Computed values

GeO₂/Ge(001) interface with a nearby oxygen vacancy, 4.8 Å into the amorphous GeO2 from interface 1, at a site bonded to 2 Ge
functional: DFT-HSE06
remark: one site in one model; this method missed its lab check
isotropic part of the 73Ge hyperfine tensor at the atom with the largest spin, charge state -1: -653.8 MHz

amorphous SiO₂ capacitor with W(110) electrodes and 1.8 excess O atoms per nm², W atom (bonded to 1 O at 2.02 Å and 10 W at 2.67 to 3.21 Å; bonded to the added O; 4.4 Å into the electrode from the electrode's other outer plane) at interstitial O (3.6 Å into the electrode from the electrode's outer plane) in a stack
functional: LAK ΔSCF on r2SCAN geometries
remark: atoms' shifts narrowly missed their lab check; one small model of the interface; the stack has a lower, rebuilt form
W 4f BE shift vs. the same atom without the defect: 0.23 eV

Pd at the Ru(0001)/TiN(111) coincidence interface with N-terminated TiN, one solute atom per 1.01 nm², matched at 16:13 surface cells, rotated by 13.9°, TiN strained by 0.3% and 0.3%
functional: DFT-PBEsol
remark: the same calculation in r2SCAN missed its lab check; an idealized interface, with no sites tried inside the TiN
Δ(2γ_int) per solute atom in the Rice-Wang model, solute on the Ru fracture surface (negative = embrittling): -0.57 eV

antipolar ZrO₂ (orthorhombic, Pbca, No. 61) with site occupancies of 6.25% V (cation) and 3.12% N (anion), stress-free, one quasi-random Zr30V2O62N2 cell
functional: DFT-r2SCAN
remark: not checked against measurements
energy relative to the polar orthorhombic Pca2_1 phase: 6.0 meV per formula unit

clean Cu(111), Cl atom (in Cl2MoO; bonded to Mo, and to Cu of the surface; one of 2 alike) of the adsorbed product of the step MoO2Cl2 → MoOCl2* + O*, coverage 1.14 per nm²
functional: PBEsol ΔSCF on r2SCAN+rVV10 geometries
remark: its lab check passed, but had no case like this; not fully relaxed in its magnetic state; the product may have lower forms
binding energy of the Cl 2p3/2 photoemission line (zero at the Fermi level, calibrated using one measured line): 198.84 eV

Ge4Se3S (P-1), Re on Ge's site, an ordered alloy, on the 2i site with 1 S + 2 Se neighbours at a mean 2.53 Å
functional: DFT-HSE06
most positive stable charge: 1 e
lower end of the stable charge-state range: -1 e

cubic hafnium monocarbide (HfC) (Fm-3m), Niᵢ diffusion
functional: PBEsol on r2SCAN geometries
remark: not checked against measurements
3D migration barrier: 1.22 eV
dissolution energy of Ni at the rate-limiting saddle point (reference: bulk nickel): 6.17 eV

amorphous oxide of Ga and Zn in the atomic ratio 1:5, H atom (neighbours Ga at 1.64 Å (which has 3 O), Ga at 1.73 Å (3 O); nearest O at 2.31 and 2.55 Å) at an O vacancy holding one H (charge 0; as H on metal; the missing O was bonded to 2 Ga and 1 Zn; nearest metals Ga at 1.9 Å, Ga at 2.1 Å, Zn at 2.5 Å, Zn at 2.8 Å and Zn at 2.8 Å)
functional: HSE06 on r2SCAN geometries
remark: a learned potential made the glass; it may ionize in a larger cell; this form is never the stable one in HSE06
s-like net spin within the atom's PAW radius: 0.001 electrons

cubic ruthenium monosilicide (RuSi) (Pm-3m), in compression along [110], other stresses relaxed
functional: DFT-r2SCAN
remark: run without spin, though a magnetic state lies lower at the highest stress; past the first instability in r2SCAN
effective elastic modulus of the slowest sound wave at a compressive strain of 10%: 72.6 GPa
effective elastic modulus of the slowest sound wave at a compressive strain of 12%: 20.8 GPa

the reaction Cu(hfac)(cod)(g) + 2 Al(C2H5)3(g) → CuAl2(s) + cod(g) + 3/5 CHCCHCCF2(g) + 6 C2H4(g) + 2 CO(g) + 1/2 H2(g) + 24/5 HF(g), cod: 1,5-cyclooctadiene, hfac: hexafluoroacetylacetonate
functional: r2SCAN+rVV10//rev-vdW-DF2
remark: this method missed its lab check, putting depositions too far uphill
reaction energy without zero-point or thermal corrections: 8.47 eV
reaction free energy at 200 °C with each gas at 1 bar: -0.74 eV
reaction free energy at 300 °C with each gas at 1 bar: -2.48 eV
reaction free energy at 400 °C with each gas at 1 bar: -4.20 eV

antipolar orthorhombic Pbca HfO₂ with a terbium cation fraction of 12.5% and a compensating oxygen-vacancy concentration of 3.12% of O sites, stress-free, one quasi-random Hf28Tb4O62 cell
functional: r2SCAN+rVV10
ECN of Tb: 6.7
mean bond length around Tb: 2.303 Å
ECN of Hf: 6.6
mean bond length around Hf: 2.126 Å
ECN of O: 3.4
mean bond length around O: 2.138 Å

fluorinated (001)-oriented m-HfO₂ slab with 7.6 bridge-bonded F atoms per nm², surface Hf atom (bonded to 4 O and 2 F, and to O of the adsorbate; 1.0 Å below the adsorbate-free surface's top heavy atom) beside intact adsorbed EtOH, coverage 0.95 per nm²
functional: PBEsol ΔSCF on r2SCAN+rVV10 geometries
remark: its lab check passed, but had no case like this; one of several forms of this termination; the surface is metastable, as it has a lower form; its calibration, in a metal, may not carry over; less sure for a transition metal in a compound
Hf 4f7/2 BE (vs. E_vac of the adsorbate-free surface, one-point calibration to experiment): 22.27 eV

the aqueous cleavage of the Ge-Si bond of GeH2(OH)-SiH3 (a cluster model of SiGe) by water (helped by H3PO4), 3 further explicit waters, etchant at 1 mol/L, direct path with no adduct
functional: PBE0-D3(BJ)/SMD//B3LYP-D4
remark: this method missed its lab check; ωB97M-V's barriers for Ge and SiGe are far above those from measured etch rates
Gibbs energy of activation at 25 °C taken as the largest increase from the reactants or any preceding minimum: 161.9 kJ mol⁻¹
decadic logarithm of the Eyring–Polanyi rate per bond in s⁻¹ at 25 °C with etchant at 1 mol dm⁻³: -15.6

cubic ordered ZnSe₀.₂₅S₀.₇₅ (P-43m), rhenium at the zinc position, an ordered alloy, with the pure elements as reservoirs
functional: rev-vdW-DF2 with HSE06 band edges
remark: not checked against measurements
energy of defect formation with the Fermi level at the gap centre: 4.30 eV
favored charge state for the Fermi level at the gap center: 1 e

(2×1)-reconstructed Ge(100) with one H on every dimer atom after H→Cl exchange of 1.6 per nm², removal of one surface atom as GeCl2(g), 1.28 nm² cell
functional: rev-vdW-DF2//r2SCAN+rVV10
remark: not checked against measurements; an upper bound
energy required for removal at the least strongly held site found, any ligands being taken from the surface: 3.88 eV

amorphous oxide of In and Zn in the atomic ratio 5:1, O atom (bonded to 4 In and 1 Zn at 2.05 to 2.37 Å), defect-free, quenched sample 4
functional: LAK on r2SCAN geometries
remark: such values missed their lab check; a learned potential made the glass; the sign means little, as η is near 1
¹⁷O QCC (C_Q): -1.71 MHz

a-InGaZnO (In:Ga:Zn = 3:1:1), O atom (bonded to 3 In and 1 Zn; 3.97 Å from the defect) at an O vacancy holding one H (charge +1; as H on metal; the missing O was bonded to 3 In; nearest metals In at 2.0 Å, In at 2.1 Å, In at 2.3 Å, Zn at 2.8 Å and Ga at 3.3 Å)
functional: LAK on r2SCAN geometries
remark: such values missed their lab check; a learned potential made the glass; includes a lasting rearrangement of the glass
¹⁷O QCC (C_Q): 1.42 MHz

amorphous In-Zn oxide (In:Zn = 1:2), O atom (bonded to 1 In and 3 Zn; 3.28 Å from the defect) at an O vacancy (charge +2; the missing O was bonded to 3 Zn; nearest metals Zn at 2.1 Å, Zn at 2.2 Å, Zn at 2.8 Å, Zn at 2.8 Å and Zn at 3.2 Å)
functional: DFT-r2SCAN
remark: not checked against measurements; a learned potential made the glass; without the cell's charged background, about 0.2 eV higher per unit of positive charge; with the core hole its sign may differ
O 1s binding energy shift in the initial-state approximation, relative to the O mean in the pristine film: 0.28 eV
initial-state O 1s core-level binding energy shift relative to the same atom in the defect-free structure: 0.10 eV

amorphous As2Se3, reaction Se-Se + H2O → Se-OH + H-Se of one molecule with one Se-Se bond, at one 2.36 Å bond picked for a low transition state, with the attacked Se bonded to 1 Se and 1 As, and the leaving Se to 1 Se and 1 As at an angle of 99° to the bond
functional: PBE0-D3(BJ) on r2SCAN+rVV10 geometries
remark: a learned potential made the glass
calculated zone-center band gap of the bare supercell before adding the molecule: 2.72 eV
calculated Γ–Γ gap of the periodic cell at the reactant-complex geometry: 2.67 eV
calculated E_g (supercell, Γ, product state): 2.63 eV

cubic scandium trialuminide (Al₃Sc) (Pm-3m), suspended (111)-oriented film, 0.71 nm in thickness,, 3 atomic layers, with 3.5 O atoms/nm² adsorbed in an ordered layer on the top face, 300 K, current along [10-1]
functional: PBEsol on rescaled r2SCAN geometries
remark: not checked against measurements
σ/σ_bulk in the constant relaxation time approximation with τ = τ_bulk: 0.282

Ir(CH₂CHCH₂)₃ adsorbed on the Ir(211) surface precovered with 2.2 × 10^14 CH₂CHCH₂/cm², 1.82 nm² cell
functional: rev-vdW-DF2
minimum Ir(ads)-Ir(surf) bond distance: 2.72 Å
minimum adsorbate–surface C–Ir distance: 2.08 Å
minimum adsorbate–surface H–Ir distance: 1.90 Å
r_max(C–C), adsorbate-internal bonds: 1.50 Å
largest Ir-C bond length inside the adsorbate: 2.23 Å
d_C–H of the adsorbed species: 1.17 Å

ZrSSe(Se-Zr-S)/HfSe₂ in AbC CbA stacking, ZrSSe on top and its atoms listed from the bottom, sites lettered from the bottom, anions in capitals, strained to a common lattice
functional: HSE06-D3(BJ) on r2SCAN+rVV10 geometries
remark: not checked against measurements; sensitive to the layer spacing, which this method didn't relax
total energy minus that of the AbC AcB-stacked structure: 114.40 meV per unit cell

Si₂H₆ adsorbate on Ni/Si-terminated NiSi(111) with a preadsorbed dmap density of 1.9 nm⁻², 1.54 nm² cell, dmap: 1-dimethylamino-2-propoxide
functional: optB88-vdW//rev-vdW-DF2
remark: the layer has a lower arrangement that the search missed; a rough estimate, and no saddle
penetration energy of the molecule through the preadsorbed layer vs. gas phase: 0.58 eV

Ru(acac)3 adsorbed on Al-terminated RuAl(100) precovered with 2.5 CH3 per nm², 1.61 nm² cell, acac: acetylacetonate
functional: rev-vdW-DF2
remark: this method missed its lab check on clean surfaces
energy of adsorption (negative = exothermic): -3.67 eV
adsorption energy penalty vs. the clean surface (positive = weaker binding): -0.18 eV

tetragonal ordered Ge₀.₂₅Si₀.₇₅ (P-4m2), nickel at the silicon position, an ordered alloy, on the 1c site with 4 Si neighbours at a mean 2.36 Å, with the pure elements as reservoirs
functional: DFT-HSE06
remark: a hybrid suits this metal reservoir poorly; not checked against measurements
E_f(q = +1, E_F = E_VBM): 1.92 eV

gaseous Si(CH2Ph)F3, name: (benzyl)trifluorosilane
functional: G0W0@ωB97X-D3(BJ)//ωB97X-D3(BJ)
binding energy of occupied level 13, counted from the highest, with levels of like energy grouped: 16.6 eV
binding energy of occupied level 14, counted from the highest, with levels of like energy grouped: 17.2 eV
binding energy of occupied level 15, counted from the highest, with levels of like energy grouped: 17.6 eV
binding energy of occupied level 16, counted from the highest, with levels of like energy grouped: 17.9 eV
binding energy of occupied level 17, counted from the highest, with levels of like energy grouped: 18.1 eV
binding energy of occupied level 18, counted from the highest, with levels of like energy grouped: 19.7 eV

clean Ge(001)-(2×1) surface, reaction Si2H6(g) → Si2H5* + H* (dissociative adsorption; Si2H5 goes to the P atom and H to the Ge atom) at the two atoms of one dimer (bare Ge and bare P), 2.56 nm² cell
functional: transition-state theory on rev-vdW-DF2//r2SCAN+rVV10
remark: r2SCAN+rVV10 missed its lab check on barriers
log rate (base 10, s⁻¹ per free site) with the gas at 1 Torr as the initial state, at 300 °C: 0.8
log rate (base 10, s⁻¹ per free site) with the gas at 1 Torr as the initial state, at 400 °C: 0.9
log rate (base 10, s⁻¹ per free site) with the gas at 1 Torr as the initial state, at 500 °C: 1.0
log10 of the surface reaction rate constant in s⁻¹, starting from the adsorbed state, at 300 °C: 8.3
log10 of the surface reaction rate constant in s⁻¹, starting from the adsorbed state, at 400 °C: 8.8
log10 of the surface reaction rate constant in s⁻¹, starting from the adsorbed state, at 500 °C: 9.2

Aurivillius-phase SBT (Cmc2₁), platinum at the tantalum position
functional: DFT-HSE06
remark: spin-orbit coupling matters here, and is left out; less sure for a partly filled d or f shell; an unsure finite-size correction; the carriers may be the host's own; a charge may not be stable; the host's gap is unsure
transition level ε(5+/4+) measured from the VBM: 0.41 eV
transition level ε(5+/4+) measured down from the CBM: 3.35 eV

Sc_Si defect in the first atomic layer of Si-terminated t-MoSi₂(112)
functional: RPBE on rescaled rev-vdW-DF2 geometries
remark: the same calculation in rev-vdW-DF2 missed its lab check on pure metals
substitution energy of Sc for Si relative to bulk Sc and bulk Si: -0.93 eV
ΔE_seg (this site minus the equivalent site at 4.4 Å depth): -1.91 eV

reaction TaCp2* + H* → Ta(Cp)* + CpH* on Si-terminated TaSi2(10-12)
functional: rev-vdW-DF2
remark: this method puts whole depositions too far uphill
reaction energy with each species adsorbed separately: -1.27 eV

the first transition state in the aqueous oxidation of the Si-Si bond of Si(OH)3-Si(SiH3)3 (a cluster model of silicon) by HO2⁻, 3 further explicit waters, etchant at 1 mol/L, multistep oxidation; at this point: Si-O forms and H transfer
functional: B3LYP-D4/C-PCM
d(Si–Si) for the bond to the leaving group: 2.337 Å
unsigned wavenumber of the imaginary mode: 102 cm^-1
forming Si–O bond distance: 2.408 Å
bond angle between the attacking and departing groups: 78 deg

bixbyite In2O3 (Ia-3), N on O's site next to Zn on In's site, charge -1, spin 1/2, on the In site with 6 O at a mean 2.19 Å, about C1 symmetry, nucleus: Zn with 5 O at 2.01 to 2.22 Å, part of the defect, 2.63 Å from the atom with the most spin
functional: DFT-HSE06
∫(ρ↑ − ρ↓) dV over the atom's Voronoi cell: 0.016 electrons
spin-up minus spin-down s occupation in the atom's PAW sphere: -0.003 electrons
integrated d spin density inside the atomic PAW sphere: 0.010 electrons